Calculated properties

Task: estimate the GGA-PBEsol result for B3 AlP (-1.5% uniaxial strain along [001]).
Answer: static dielectric constant ε0 11
In experiments on unstrained AlP (F-43m), the static permittivity is 9.8 (300 K).

Task: estimate the GGA-PBE result for ordered Mg0.5Cd0.5Te (P3m1, No. 156) (remark: doubtful).
Answer: static dielectric constant ε0 10

Q: What does GGA-PBEsol give for ordered ZnSe0.25Te0.75 (P-4m2, No. 115) (remark: doubtful)?
A: The static dielectric constant ε0 is 12.

Task: estimate the PBE+D3(BJ) result for WS2 (P63/mmc, No. 194) (+2% biaxial strain in the (0001) plane).
Answer: static dielectric constant ε0 12